First-principles data

single Rh atom adsorbed on Cu(111)
functional: transition-state theory on RPBE with r2SCAN+rVV10's prefactor
remark: the same calculation in r2SCAN+rVV10 missed its lab check on barriers; functionals disagree on its spin; only a scale, as the barrier is under 3 kT
surface-diffusion hop rate per path, lowest-barrier direction, 25 °C: 6.1e+11 s⁻¹
surface-diffusion hop rate per path, lowest-barrier direction, 100 °C: 7.9e+11 s⁻¹
surface-diffusion hop rate per path, lowest-barrier direction, 250 °C: 1e+12 s⁻¹
surface-diffusion hop rate per path, lowest-barrier direction, 400 °C: 1.2e+12 s⁻¹

bare amorphous InGaZnO4 substrate, surface Zn atom (bonded to 4 O; 1.8 Å below the adsorbate-free surface's top heavy atom) beside intact adsorbed RuCp2, adsorbate coverage of 0.86 per nm²
functional: PBEsol ΔSCF on r2SCAN+rVV10 geometries
remark: its lab check passed, but had no case like this; one small patch, and a learned potential made the glass; a bond of the surface opens
Zn 2p3/2 chemical shift referenced to the substrate's own Zn 2p3/2 line: 0.33 eV

silanol-terminated SiO2 (α-cristobalite, (101) face) with 4.9 single ≡Si–OH sites per nm², C atom (in C6H16MoN3; bonded to 3 H and N; one of 2 alike) of the adsorbed product of the step O-Mo(NtBu)2(NMe2)* → O-Mo(NtBu)(NMe2)(NH)* + Me2C=CH2 (earlier: Mo(NtBu)2(NMe2)2 binds at O-H and loses NMe2 as HNMe2), adsorbate coverage of 0.61 per nm²
functional: HSE06 ΔSCF on r2SCAN+rVV10 geometries
remark: not checked against measurements; the product may have lower forms
core-level C 1s binding-energy shift (relative to C bonded to 3 H and N in gaseous Mo(NtBu)2(NMe2)2): 0.60 eV

bare Mo(110) surface, reaction MoO2Cl2 → MoO2Cl* + Cl* at a full inhibitor layer of hexanethiol (bound by HexSH → C6H13* + S* + ½ H2; 2.6 per nm²), less one molecule per cell,, 1.54 nm² surface unit cell
functional: r2SCAN+rVV10
remark: not checked against measurements
reaction energy to the adsorbed products, relative to the separated reactants: -4.78 eV

an adlayer of CHC on Si-terminated C49-TiSi2(021) (axes a < c < b), 1.36 nm² cell
functional: r2SCAN+rVV10//rev-vdW-DF2
remark: not checked against measurements; the surface itself rearranges
adlayer formation energy per adsorbate at 5.2/nm², with gaseous CH4 and H2 as reference states: 2.96 eV
adlayer formation energy per adsorbate at 7.4/nm², with gaseous CH4 and H2 as reference states: 3.13 eV
adlayer formation energy per adsorbate at 8.1/nm², with gaseous CH4 and H2 as reference states: 3.19 eV
adlayer formation energy per adsorbate at 8.8/nm², with gaseous CH4 and H2 as reference states: 3.26 eV
adlayer formation energy per adsorbate at 11.1/nm², with gaseous CH4 and H2 as reference states: 3.45 eV
adlayer formation energy per adsorbate at 14.7/nm², with gaseous CH4 and H2 as reference states: 3.92 eV

baddeleyite-type HfO2, substitutional Te impurity at the O site (TeO), oxygen site having 3 hafnium neighbours, mean distance 2.08 Å, excess of spin-up over spin-down worth 1 μB at charge +3 and 0 μB at charge +2, charge +3 relaxed to a metastable form
functional: HSE06
remark: it has rearranged away from the named sites; one charge is never the lowest (negative U); such values missed their lab check
Franck–Condon relaxation energy in charge state +3 after a vertical transition from charge state +2: 0.95 eV
Huang–Rhys factor S for relaxation in charge state +3 from the geometry of charge state +2: 24
effective vibrational energy ħΩ of the charge +3 state along the +3/+2 configuration coordinate: 32 meV
Franck–Condon relaxation energy in charge state +2 after a vertical transition from charge state +3: 1.02 eV
Huang–Rhys factor S for relaxation in charge state +2 from the geometry of charge state +3: 27
effective vibrational energy ħΩ of the charge +2 state along the +3/+2 configuration coordinate: 32 meV

SiBCN glass (H atomic fraction 8%, model stoichiometry Si28B24N54C8H10), reaction B-N + HF → B-F + H-N of one molecule with one B-N bond, for a typical B–N bond of 1.51 Å, with 2 N and 1 C neighbors on the attacked B and 1 B and 2 Si on the leaving N, whose other bonds make angles of 124° and 140° with this bond
functional: r2SCAN+rVV10
remark: the glass is a bond-switching model; this glass's gap and easiest reactions may be those of defects
zero-point correction ΔE_ZPE for the intact molecule adjacent to the bond before reaction (vs. isolated molecule and pristine glass): 0.08 eV

Ge(111) surface with each topmost Ge atom bonded to one H atom, etch step (*Ge)3GeH + H2O(g) → (*Ge)3Ge(OH) + H2(g) (H2O replacing H), 1.25 nm² supercell
functional: rev-vdW-DF2//r2SCAN+rVV10
remark: r2SCAN+rVV10 missed its lab check on barriers
E_act (adsorbed reactants → TS): 1.61 eV
E(TS) − E(separated reactants): 1.48 eV
E_a,rev (from adsorbed products): 1.60 eV
overall E_a (max. rise from any state to a later one, incl. desorption): 1.61 eV

free-standing slab model of the anatase (I41/amd) TiO2 (100) surface containing 8 cation layers, (2×1) surface cell of 72 Å², 7 H2O adsorbed per side
functional: LDA on r2SCAN+rVV10 geometries
remark: not checked against measurements; some molecules are loosely bound and turn easily; sensitive to the arrangement of H
magnitude of the vacuum potential step across the slab: 0.00 eV

adsorbed layer of O atoms on Ru(0001), 1.02 nm² surface supercell
functional: rev-vdW-DF2
work function for an areal density of 13.8 adsorbates per nm²: 6.62 eV
average net Bader charge on each adsorbate at 13.8 nm^-2: -0.74 e
work function for an areal density of 15.7 adsorbates per nm²: 6.58 eV
average net Bader charge on each adsorbate at 15.7 nm^-2: -0.73 e

N on O's site in amorphous In-Ga-Zn oxide (In:Ga:Zn = 1:4:1), at an O site originally bonded to Ga at 1.82 Å, Zn at 1.96 Å, In at 2.08 Å
functional: HISS
remark: a learned potential made the glass; not checked against measurements, and a related check on crystals missed; a single hole may be bound too weakly; one site in one model
U_eff: 1.07 eV

cleavage of the Si–Ge bond by aqueous NH2O⁻ in the Si(GeH3)(OH)2-GeH3 cluster model of SiGe, explicit solvation by 3 further H2O, 1 mol dm⁻³ etchant, by an associative mechanism
functional: ωB97M-V/C-PCM//B3LYP-D4
remark: this method missed its lab check
G_rel of the product complex (25 °C, reference: infinitely separated reactants): -104.0 kJ mol⁻¹

B1 Ni3 in Pnma, no. 62, crystal structure from r2SCAN, cell edges c, a, b in order of increasing length
functional: PBEsol + Boltzmann transport with a constant mean free path
remark: the same calculation in r2SCAN missed its lab check; a component's sign depends on the scattering that is assumed
initial slope dρ_H/dB of the ordinary Hall resistivity for B ∥ a at 295 K (negative if electron-like): 0.181 ×10⁻¹⁰ m³/C
ordinary low-field Hall coefficient R_H for B ∥ b at 295 K (negative for electrons): 0.074 ×10⁻¹⁰ m³/C
low-field ordinary Hall coeff. (295 K, B ∥ c, n-type negative): -2.42 ×10⁻¹⁰ m³/C
directional mean of the ordinary Hall coefficient for ω_cτ ≪ 1 at 295 K (R_H < 0 for electrons): -0.720 ×10⁻¹⁰ m³/C

GeSi3 in P-4m2, Li on Ge's site, an ordered alloy
functional: r2SCAN
d_min(Li–Si), q = -2: 2.35 angstrom
off-center displacement of Li (charge state -2): 0.04 angstrom

gaseous FeO(OH)2, name: dihydroxooxoiron
functional: B2GP-PLYP-D3(BJ)//ωB97X-D3(BJ)
remark: not checked against measurements; spin-contaminated; a ground state's spin is unsure
ionization energy (adiabatic): 9.80 eV

bare W(110) surface, bis(ethylbenzene)molybdenum adsorbed on a full inhibitor layer of bis(dimethylamino)dimethylsilane (bound by SiMe2(NMe2)2 → SiC4H12N* + C2H6N*; 1.3 per nm²), less one molecule per cell,, 1.48 nm² surface unit cell
functional: r2SCAN+rVV10
remark: crowded by its periodic images
shortest adsorbate–surface C–W distance (C of the adsorbate, W of the surface): 2.22 angstrom
shortest adsorbate–surface Mo–W distance (Mo of the adsorbate, W of the surface): 2.44 angstrom
Mo height of the precursor above the pristine layer's top heavy atom: -1.6 angstrom
q_Bader of the adsorbed molecule: -1.05 e

Cl-terminated Si(100)-(2×1) (one Cl per dimer atom), one impact of a neutral 5 eV H atom, incident along the normal, on a line that passes 1.91 Å from Si 1.2 Å below the top and 0.14 Å from Si 2.5 Å below the top, slab at 0 K, at the moment of the greatest force on the projectile
functional: r2SCAN
remark: not checked against measurements; one trajectory, not a mean
PE vs. resting slab + distant projectile: 4.77 eV

OSG (SiCOH) with one methyl group per Si atom (modeled as Si22C22O33H66), reaction Si-O + HF → Si-F + H-O of one molecule with one Si-O bond, attack on Si bonded to 3 O and 1 C, cleaving one typical 1.62 Å bond to O that bridges 2 Si at 150°
functional: r2SCAN+rVV10
remark: this method missed its lab check on reaction energies; the glass is a bond-switching model
G(products) − G(reactants) at 25 °C with each gas at 1 bar: -0.02 eV
G(products) − G(reactants) at 400 °C with each gas at 1 bar: 0.54 eV
G(products) − G(reactants) at 900 °C with each gas at 1 bar: 1.25 eV

gas-phase reaction Ni(vtms)(CO)3 → Ni(CO)3 + SiMe3(vinyl), vtms: vinyltrimethylsilane
functional: a collision-limit estimate on ωB97M-V//PBE0-D3(BJ)
remark: not checked against measurements; unsure, as CCSD(T) disagrees
log10 of the upper-bound first-order rate constant (s⁻¹) in the high-pressure limit at 200 °C: 11.3
log10 of the upper-bound first-order rate constant (s⁻¹) in the high-pressure limit at 300 °C: 12.7

first intermediate in the aqueous cleavage of the Si-N bond of Si(OH)3-N(SiH3)2 (a cluster model of silicon nitride) by HF2⁻ with NH4⁺, 3 further explicit waters, etchant at 1 mol/L, its parts already together, associative path; at this point: adduct
functional: B3LYP-D4/C-PCM
silicon–nitrogen separation along the bond to the leaving group: 1.755 angstrom
Si-F bond length (entering group): 1.751 angstrom
entering group–reaction centre–leaving group bond angle: 91 deg

cristobalite-like GeSe2 in I-42d, no. 122, substitutional Y impurity at the Ge site (YGe)
functional: HSE06
remark: not checked against measurements
maximum stable charge state, q_max: 1 e
lower end of the stable charge-state range: -1 e

Al1 Ir1 in Pm-3m, no. 221, F interstitial (F_{i}), HF and H2 partial pressures of 1 bar each, compound formation neglected
functional: RPBE on rescaled r2SCAN geometries
remark: not checked against measurements; the real crystal is probably full of vacancies, unlike this ideal one
log10 of the equilibrium concentration of dissolved F in atoms per host atom at 100 °C: -68.0
log10 of the equilibrium concentration of dissolved F in atoms per host atom at 400 °C: -39.5
log10 of the equilibrium concentration of dissolved F in atoms per host atom at 800 °C: -26.2

fcc Ir(001)/Cl/fcc Ir(001) junction with 6.8 Cl atoms per nm², layers listed bottom to top, close-packed directions aligned
functional: r2SCAN
remark: this method missed its lab check; an idealized interface; it has moments that may be an artifact; a lower structure may exist
separation energy per unit area at the weakest plane: 2.01 J/m²

gaseous GaMeBr2⁺, doublet, cation of: dibromo(methyl)gallium
functional: ωB97X-D3(BJ)
Hirshfeld charge of the gallium atom: 0.62 e
methyl ligand Hirshfeld charge q(Me): 0.08 e
q_Hirshfeld per Br atom: 0.15 e
unpaired spin population on gallium from Hirshfeld analysis: 0.01
sum of Hirshfeld atomic spin populations over the methyl ligand: 0.00
integrated spin density on each Br atom (Hirshfeld partitioning): 0.50